First-principles data

HgInAsSe (#160), applied [11̄00]–[112̄0] shear of +3.38%
functional: DFT (PBEsol)
reflectance (589 nm): 39.26 %
refractive index at a wavelength of 589 nm: 3.403
extinction coefficient at 589 nm: 1.739
refractive index at a wavelength of 193 nm: 1.489
extinction coefficient at 193 nm: 2.076

BiTeSe3 (P21/m), at 6 GPa
functional: OFR2
reflectance (589 nm): 57.32 %
refractive index at a wavelength of 589 nm: 4.770
extinction coefficient at 589 nm: 3.379
refractive index at a wavelength of 193 nm: 0.962
extinction coefficient at 193 nm: 1.680

Cs₂N₂F (#12)
functional: DFT (r2SCAN)
reflectance (589 nm): 4.589 %
refractive index at a wavelength of 589 nm: 1.541
extinction coefficient at 589 nm: 0.064
refractive index at a wavelength of 193 nm: 1.622
extinction coefficient at 193 nm: 0.017

Pb3HgTe4 (P4/mmm), at 8 GPa
functional: DFT (PBEsol)
reflectance (589 nm): 69.17 %
extinction coefficient at 589 nm: 5.197
refractive index at a wavelength of 193 nm: 1.348
extinction coefficient at 193 nm: 1.889

Cu₄ZnCdO₈ (#216)
functional: DFT (PBEsol)
reflectance (589 nm): 45.19 %
refractive index at a wavelength of 589 nm: 2.511
extinction coefficient at 589 nm: 2.449
refractive index at a wavelength of 193 nm: 1.153
extinction coefficient at 193 nm: 0.445

CaRhO (P42/mmc)
functional: DFT (r2SCAN)
remark: doubtful
reflectance (589 nm): 55.07 %
refractive index at a wavelength of 589 nm: 1.831
extinction coefficient at 589 nm: 2.879

YFeO₃ (#167)
functional: DFT (r2SCAN)
reflectance (589 nm): 20.41 %
refractive index at a wavelength of 589 nm: 2.644
extinction coefficient at 589 nm: 0.096
refractive index at a wavelength of 193 nm: 2.310
extinction coefficient at 193 nm: 0.515

PdGeTe₃ (#12)
functional: rev-vdW-DF2
reflectance (589 nm): 48.33 %
refractive index at a wavelength of 589 nm: 3.150
extinction coefficient at 589 nm: 2.676
refractive index at a wavelength of 193 nm: 1.338
extinction coefficient at 193 nm: 1.990

W₂MoS₂Se₂Te₂ (#156), (0001) biaxial strain, ε = +1.5%
functional: HLE17
reflectance (589 nm): 41.11 %
refractive index at a wavelength of 589 nm: 4.317
extinction coefficient at 589 nm: 1.025
refractive index at a wavelength of 193 nm: 1.538
extinction coefficient at 193 nm: 1.949

HfMo₂CrN₄ (#156)
functional: v2-sregTM
reflectance (589 nm): 60.10 %
refractive index at a wavelength of 589 nm: 2.411
extinction coefficient at 589 nm: 3.541
refractive index at a wavelength of 193 nm: 2.387
extinction coefficient at 193 nm: 1.809

ZrMo₂CrN₄ (#156)
functional: DFT (r2SCAN)
reflectance (589 nm): 59.83 %
refractive index at a wavelength of 589 nm: 2.520
extinction coefficient at 589 nm: 3.565
refractive index at a wavelength of 193 nm: 2.389
extinction coefficient at 193 nm: 1.773

ThCuPO (P4/nmm), +1% biaxial strain in the (110) plane
functional: DFT (r2SCAN)
reflectance (589 nm): 41.87 %
refractive index at a wavelength of 589 nm: 4.235
extinction coefficient at 589 nm: 1.319
refractive index at a wavelength of 193 nm: 2.418
extinction coefficient at 193 nm: 1.842